1. tetragonal LaCu$_4$Sn$_2$ in I4/mcm, at the lattice parameters of SrCu$_4$Sn$_2$: GGA-PBEsol mean distance to the nearest neighbour 2.637 Å, mean distance from the La site to its 18 nearest neighbours 3.458 Å
2. rhombohedral CsIH$_6$ in R$\bar{3}$m: HSE density 2.732 g/cm³, mean distance to the nearest neighbour 2.053 Å, lattice constant a 8.075 Å, lattice constant c 8.587 Å, mean distance from the H site to its first shell of neighbours 1.888 Å
3. triclinic C$_5$H$_5$NS$_3$ in P$\bar{1}$: PET-OMat-S+D3(BJ) (machine-learned potential) formation energy 0.0 eV per atom
4. monoclinic BaPd$_2$As$_2$ in C2/m, at p = 3 GPa: GGA-PBEsol enthalpy relative to the I4/mmm structure -27.28 meV/atom
5. Ga4 H4 Li3 Rb1 in Pm, no. 6: HSE calculated band gap 0.6 eV
6. orthorhombic FeS$_2$ (iron(II) disulfide) in Pnnm, at the lattice parameters of FeSe$_2$: r²SCAN mean distance to the nearest neighbour 2.350 Å, mean distance from the S site to its 4 nearest neighbours 2.380 Å
7. TaSi3CGe3 in P3m1: GGA-PBEsol formation energy 0.2 eV per atom
8. rhombohedral Li$_3$AuCl$_4$ in R3m: PET-MAD-S 1.6+D3(BJ) (machine-learned potential) formation energy -1.6 eV per atom
9. As4SeS2 in R-3m: rVV10 volume 23 Å³ per atom
10. monoclinic HfVSe$_3$Te in Pm: r2SCAN+rVV10 volume 24 Å³ per atom
11. orthorhombic WCrCo$_6$ in Pmm2: r²SCAN (remark: doubtful) density 10.86 g/cm³, mean distance to the nearest neighbour 2.460 Å, lattice constant a 4.083 Å, lattice constant b 5.017 Å, lattice constant c 4.401 Å, mean distance from the Co site to its 12 nearest neighbours 2.515 Å
12. triclinic Sc$_4$AsTeSe$_3$ in P$\bar{1}$, ordered, space group P$\bar{1}$, 39% unlike pairs: r2SCAN+SOC (remark: doubtful: it includes the strain energy of another functional's geometry) energy relative to the Cm order -10.48 meV/atom
13. K4Cd4As2BiSb in I4mm, on the lattice of K4Mg4As2BiSb: r2SCANh calculated smallest direct gap 0.852 eV
14. hexagonal TiAl$_2$ in P6$_4$22: mBEEF density of states within about 0.2 eV of the Fermi level 1.202 states/eV per atom
15. tetragonal Ag$_2$NiAu in P4/mmm, at p = 1.5 GPa: MVS (remark: doubtful: the average over energy may be far from the value at the Fermi level itself, and can even change the other way) density of states within about 0.2 eV of the Fermi level 0.597 states/eV per atom
16. rhombohedral Co$_3$CuAl$_3$ in R3m, +3% axial strain in the [0001] direction: PBEsol+DMFT largest lasting moment of a d shell in the paramagnet 1.150 μB, largest instantaneous moment of a d shell 1.721 μB, mass enhancement of the quasiparticles 2.601
17. rhombohedral GaAl$_3$P$_3$Sb in R3m: GGA-PBEsol electron effective mass 0.22 electron masses
18. tetragonal HfRh$_4$In$_2$Si in P4/mmm: PET-OMat-S (machine-learned potential) volume 16 Å³ per atom
19. tetragonal FeIr$_2$Zn in P4/mmm: SOGGA (remark: not the ground state) bulk modulus 256 GPa
20. orthorhombic MoSnTe$_4$ in Cmc2$_1$: r2SCAN+rVV10 volume 29 Å³ per atom
21. monoclinic Pd$_3$Co$_4$Ru in Cm: GGA-PBEsol volume 13 Å³ per atom
22. rhombohedral In$_4$Ga$_3$P$_5$Bi$_2$ in R3m: v2-sregTM density of states within about 0.4 eV of the Fermi level 0.352 states/eV per atom
23. tetragonal NbRu$_5$Al$_4$ in P4/mmm: HSE calculated band gap 0.0 eV
24. tetragonal Ru$_2$PtAl$_3$ in P4/mmm, at p = 10 GPa: PBEsol+SOC density of states within about 0.2 eV of the Fermi level 0.471 states/eV per atom